Task: estimate the DFT-HSE06 result for the (H_i–O_N) defect complex in h-boron nitride (at the measured lattice, charge +1, spin 1/2, about Cs symmetry, nucleus: O with 3 B at 1.47 to 1.55 Å, part of the defect, 2.21 Å from the atom with the most spin).
Answer: ¹⁷O A_iso -30.4 MHz, uniaxial hyperfine constant b of the oxygen-17 nucleus (A∥ = a + 2b) -6.89 MHz, electric quadrupole interaction constant eQV_zz/h of O-17 5.60 MHz, quadrupolar asymmetry parameter ηQ 0.18, Voronoi atomic spin population ρ 0.038 electrons and PAW-sphere s spin population of the atom 0.003 electrons

Q: What does DFT-PBEsol give for the band of the Hf-O stretch of OH bonded to Ga and Hf (one mode per cell) at the reacting site after the step O-H* + HfCl4 → O-HfCl3* + HCl on a-InGaZnO4 with 6.9 surface OH sites per nm² (A_cell = 1.2 nm²) (remark: one small patch, and a learned potential made the glass; the product may have lower forms)?
A: The mean bond distance of the stretching bonds is 2.130 Å.

Q: What does RPBE on rescaled r2SCAN geometries give for an additional F atom in a-W4N (single cell, highest saddle point on the lowest-barrier percolation path, W neighbors at 2.03, 2.05 and 2.38 Å, no ZPE correction) (remark: not checked against measurements; for H in metallic glasses such barriers are mostly above the measured ones; a learned potential made the glass)?
A: The permeation activation energy (per atom, referenced to gas-phase F2) is 0.61 eV.

Q: What does LAK on r2SCAN geometries give for an H atom (of a hydroxyl; nearest O at 0.974 and 2.01 Å; its O has Ga at 1.91 Å (which has 5 O), In at 2.37 Å (6 O)) at interstitial H (charge +1; as a hydroxyl; nearest metals Ga at 2.3 Å, Ga at 2.6 Å, In at 2.6 Å, In at 3.0 Å and Ga at 3.0 Å) in amorphous In-Ga-Zn oxide (In:Ga:Zn = 2:3:1) (remark: such values missed their lab check, which had only other elements; a learned potential made the glass)?
A: The ²H quadrupole coupling constant C_Q is 0.266 MHz and the ηQ is 0.09.